{"formula": "CaMnHf2Se6", "sg": "I41/amd", "xc": "r²SCAN", "heat of formation [eV/atom]": -1.5}
{"formula": "Al4Ge3Se4Si", "sg": "Pm", "xc": "r²SCAN+rVV10", "heat of formation [eV/atom]": -0.6}
{"formula": "Mo4CH2", "sg": "Pbam", "xc": "r²SCAN", "heat of formation [eV/atom]": -0.1}
{"formula": "AlHf3N5", "sg": "Cm", "xc": "r²SCAN", "heat of formation [eV/atom]": -1.7}
{"formula": "CrSbO3", "sg": "Pnma", "xc": "r²SCAN+U", "heat of formation [eV/atom]": -1.7}
{"formula": "NaTcO(AsO4)", "sg": "Pna21", "xc": "r²SCAN", "heat of formation [eV/atom]": -1.6}
{"formula": "YCrS3", "sg": "Pnma", "xc": "r²SCAN+rVV10", "heat of formation [eV/atom]": -1.7}
{"formula": "CsF40In6N2O4RbSc6", "sg": "Pm", "xc": "r²SCAN", "heat of formation [eV/atom]": -3.1}
{"formula": "CaCuZnMnSe4", "sg": "P3m1", "xc": "r²SCAN", "heat of formation [eV/atom]": -1.1}
{"formula": "hafnium ruthenium telluride HfRu2Te6", "sg": "Pc", "xc": "r²SCAN+rVV10", "heat of formation [eV/atom]": -0.6}
{"formula": "VCu intermetallic", "sg": "Cmme", "xc": "r²SCAN", "heat of formation [eV/atom]": 0.0}
{"formula": "LaMn2SnBi5", "sg": "R3m", "xc": "r²SCAN+rVV10", "heat of formation [eV/atom]": -0.2}
{"formula": "bismuth copper aluminum sulfide Bi2CuAlS5", "sg": "Cmc2_1", "xc": "r²SCAN+rVV10", "heat of formation [eV/atom]": -0.6}
{"formula": "BaCaPd2O5", "sg": "P21", "xc": "r²SCAN", "heat of formation [eV/atom]": -1.7}
{"formula": "barium molybdenum nitride Ba3Mo4N8", "sg": "Cm", "case": "non-spin-polarized", "xc": "r²SCAN", "heat of formation [eV/atom]": -0.7}
{"formula": "Bi2CrS6Sb", "sg": "P2_1/c", "xc": "r²SCAN+rVV10", "heat of formation [eV/atom]": -0.5}